First-principles data

formula & case & functional & remark & EC − EF at the interface that the polarisation points away from [eV] & n-type SBH (polarization into the interface) [eV] & p-type Schottky barrier with polarisation pointing away from the interface [eV] & hole Schottky barrier height with polarization pointing toward the interface [eV] \\
\hline
P4mm PbTiO3(001) ferroelectric capacitor with SrO-terminated SrRuO3(001) top and bottom electrodes in short circuit & 17 cation planes thick, ending in TiO2, cubic perovskite SrRuO3 strained to fit the film, abrupt single-domain model, with Hf in place of all the outermost cations at its top interface, polarized away from the top interface & TASK on r²SCAN+rVV10 geometries & the same calculation in HSE06 missed its lab check; sensitive to spin; carriers spilled into the film in r2SCAN+rVV10, so barriers and fields reflect a pinned band edge, not the interface & 1.25 & -0.39 & 1.23 & 2.87 \\
shorted FeCAP made of (001)-oriented Pca21 Hf0.5Zr0.5O2 and W(110) electrodes & 8 cation planes thick, ordered alloy, bcc W strained to fit the film, abrupt single-domain model, polarization counted from cubic fluorite, with 1/2 O removed and 1/2 F added for each outermost cation at its top interface, polarized away from the top interface & HSE06 band edges on the r²SCAN+rVV10 line-up & this method missed its lab check & 1.82 & 2.32 & 3.96 & 3.46 \\